First-principles data

Crystal, Symmetry, System, Functional, Remark, Mean Fermi velocity ⟨vF⟩ [10⁵ m/s]
ε-TiH2, I4/mmm, -, WC, doubtful, 2.411
ScPd3, Pm-3m, on the lattice of LaPd3, r2SCAN+rVV10, -, 4.088
Cd3Al, P4/mmm, -, PBE, doubtful, 12.44
Pb3Si, P3m1, -, rVV10, doubtful, 5.271